Computed values

one Sr atom on free-standing monolayer h-BN with a four-atom hole (one N and its three neighbours) whose 6 rim atoms each carry one H (where it lands) was studied in r2SCAN+rVV10 (remark: this method missed its lab check), where its out-of-plane distance from the centre plane of the sheet equals 3.07 angstrom.